Computed values

crystal & symmetry & case & theory & remark & result \\
\hline
cubic Y2O3 & Ia-3 & Cu on Y's site, charge -1, spin 1/2, on the Y site with 6 O at a mean 2.28 Å, about C1 symmetry, nucleus: O with 1 Cu at 2.05 Å and 3 Y at 2.24 to 2.33 Å, 2.05 Å from the atom with the most spin & DFT-HSE06 & - & net p spin on the atom (in its PAW sphere) 0.035 electrons \\
aluminum nitride (AlN) & - & Ti interstitial defect, charge +2, 2 unpaired electrons, no free-carrier scattering, averaged over directions & r²SCAN + T-matrix and Boltzmann transport & this method missed its lab check on dopants that give free carriers; the defect's scattering is probably a little low; leaves out scattering by the defect's spin or reorientation & threshold defect concentration (lowering the lattice thermal conductivity at 300 K by 10%) 5.1e+18 cm⁻³; threshold defect concentration (lowering the lattice thermal conductivity at 300 K by 50%) 7.1e+19 cm⁻³ \\